At the r²SCAN level, LiEuO2 (Pnma) shows a saturation magnetic polarisation Js of 1.33 T.